Simulation summary

amorphous SiO2 surface with an OH density of 4.1 nm⁻², reaction O-H* + HfCl4 → O-HfCl3* + HCl at a full inhibitor layer of acetic acid (bound by AcOH + OH* → C2H3O2* + H2O; 3.4 per nm²), A = 1.45 nm², P = 10 Pa; transition-state theory on r2SCAN+rVV10 (remark: not checked against measurements; one patch of a glass that a learned potential made; the slab has a lower form; with estimated vibrations); Arrhenius activation energy of the reaction from the adsorbed state (250 °C) 1.18 eV; log10 of the prefactor of the reaction from the adsorbed state in s⁻¹ (250 °C) 13.1; log10 of the rate constant of the reaction from the adsorbed state in s⁻¹ (250 °C) 1.8; log10 of the reaction probability per collision (250 °C) -2.9
amorphous Si3N4 with 4.3 NH2 and 4.3 NH per nm², reaction [C2F3O2]* + Ru(tmm)(CO)3 → [C2F3O2]Ru(tmm)(CO)2* + CO (Ru(tmm)(CO)3 = tricarbonyl(trimethylenemethane)ruthenium) at a full inhibitor layer of CF3COOH (bound by CF3COOH + NH2* → C2O2F3* + NH3; 3.4 per nm²), 1.16 nm² cell, gas at 10 Pa; transition-state theory on HSE06-D3(BJ)//r2SCAN+rVV10 (remark: not checked against measurements; an unconfirmed saddle; its edge-sharing tetrahedra may be unusually reactive; one patch of a glass that a learned potential made; the slab has a lower form; with estimated vibrations); Arrhenius activation energy of the reaction from the adsorbed state (250 °C) 1.78 eV; log10 of the rate constant of the reaction from the adsorbed state in s⁻¹ (250 °C) -3.7; log10 of the reverse rate constant in s⁻¹ (250 °C) 11.1; log10 of the reaction probability per collision (250 °C) -18.1
amorphous Al2O3 surface with an OH density of 7.2 nm⁻², reaction O-H* + MoOCl4 → O-MoOCl3* + HCl at a full inhibitor layer of acetylacetone (enol) (bound by Hacac + OH* → C5H7O2* + H2O; 3.6 per nm²), less one molecule per cell,, A = 1.11 nm², P = 10 Pa; transition-state theory on rev-vdW-DF2//r2SCAN+rVV10 (remark: not checked against measurements; from a constrained structure, not a true saddle; one patch of a glass that a learned potential made; the slab has a lower form; with estimated vibrations); Arrhenius activation energy of the reaction from the adsorbed state (400 °C) 0.24 eV; log10 of the rate constant of the reaction from the adsorbed state in s⁻¹ (400 °C) 10.5; log10 of the reverse rate constant in s⁻¹ (400 °C) 9.2; log10 of the reaction probability per collision (400 °C) -2.2